DFT results

Formula  Case  Method  Result
the gas-phase reaction MoH2Cp2 + SiH(OSiH3)3 → MoH(Si(OSiH3)3)Cp2 + H2  second reactant: a molecular model of a hydride; surface modeled: silica  ωB97X-D3(BJ)  Mo-H distance (reacting bond in the first reactant) 1.67 Å; Mo-H Mayer bond order (reacting bond in the first reactant) 0.84; Hirshfeld charge on the Mo in the first reactant 0.35 e; H-Si distance (reacting bond in the second reactant) 1.47 Å; H-Si Mayer bond order (reacting bond in the second reactant) 0.97
gas-phase insertion MoHCp(CO)3 + SiF2 → Mo(SiHF2)Cp(CO)3  -  ωB97X-D3(BJ)  Mo-H distance (broken bond, in the product) 3.47 Å; Mo-H Mayer bond order (broken bond, in the product) 0.00; Mo-Si distance (new bond in the product) 2.48 Å; Mo-Si Mayer bond order (new bond in the product) 0.86; Si-H distance (new bond in the product) 1.48 Å; Si-H Mayer bond order (new bond in the product) 0.95
the gas-phase ligand exchange MoH2Cl2 + SiH4 → MoH3Cl + SiH3Cl  -  ωB97X-D3(BJ)  Mo-H distance (new bond in the first product) 1.68 Å; Mo-H Mayer bond order (new bond in the first product) 0.98; Hirshfeld charge on the Mo in the first product 0.55 e; Si-Cl distance (new bond in the second product) 2.05 Å; Si-Cl Mayer bond order (new bond in the second product) 1.13; Hirshfeld charge on the Si in the second product 0.34 e
gas-phase formation of MoH₄Cl and SiH₃Cl from MoH₃Cl₂ and SiH₄ via ligand exchange  -  ωB97X-D3(BJ)  Mo-H distance (new bond in the first product) 1.64 Å; Mo-H Mayer bond order (new bond in the first product) 0.92; Hirshfeld charge on the Mo in the first product 0.52 e; Si-Cl distance (new bond in the second product) 2.05 Å; Si-Cl Mayer bond order (new bond in the second product) 1.13; Hirshfeld charge on the Si in the second product 0.34 e
gas-phase reaction MoH2Cp2 + Si(OCH3)(OSiH3)3 → MoH(OSi(OSiH3)3)Cp2 + CH4  second reactant: a molecular model of a methoxy group; surface modeled: silica  ωB97X-D3(BJ)  Mo-H distance (reacting bond in the first reactant) 1.67 Å; Mo-H Mayer bond order (reacting bond in the first reactant) 0.84; Hirshfeld charge on the Mo in the first reactant 0.35 e; C-O distance (reacting bond in the second reactant) 1.42 Å; C-O Mayer bond order (reacting bond in the second reactant) 0.87; Hirshfeld charge on the C in the second reactant -0.02 e